First-principles data

formula; space group; system; method; remark; surface energy σ [J m⁻²]
Cu2TlSe2; I4/mmm; (100) surface, 3.8 Å film; r²SCAN+SOC; doubtful: it includes the strain energy of another functional's geometry; 0.32
TiIrO4; Cmmm; (100) face, 6.4 Å thick; PBEsol; -; 1.27